DFT results

rocksalt scandium nitride, uniaxially strained by -1.2% along [110] by PBEsol → calculated Eg 0.00 eV; vs lab value: unstrained ScN (Fm-3m): band gap = 0.9 eV
trigonal AlGa2P2As (P3m1, No. 156), under biaxial strain of -2.4% in the (0001) plane by HSE06@PBE → calculated Eg 1.73 eV
tetragonal hafnium silicate (HfSiO4) (I4_1md, No. 109) by r2SCAN → calculated Eg 3.91 eV; vs lab value: HfSiO4 (amorphous): band gap = 6.0 eV
4H-silicon carbide, under biaxial strain of -2.4% in the (0001) plane by GW (G0W0 from PBE) → calculated Eg 2.87 eV; vs lab value: unstrained SiC (4H, P63mc): band gap = 3.27 eV
cubic barium titanate (BaTiO3) (Pm-3m, No. 221), at the lattice parameters of SrTiO3 by WC → calculated Eg 1.85 eV; vs lab value: unstrained BaTiO3 (Pm-3m): band gap = 3.41 eV (thermal gap from high-temperature equilibrium conductivity (above 600 C), conductivity minimum vs PO2)
tetragonal Ga2PtRh (P4/mmm, No. 123) by MS2 → calculated Eg 0.00 eV
tetragonal Ta2SrLi2S7 (I4/mmm, No. 139), at the lattice parameters of Li2SrTa2Se7 by PBE → calculated Eg 0.00 eV
Ga3AlAs4 (Amm2), +2.25% shear strain between [100] and [010] by GLLB-SC → calculated Eg 1.15 eV; vs lab value: Ga0.75Al0.25As (alloy, F-43m): band gap = 1.81 eV (film, 300 K, direct, reflectivity)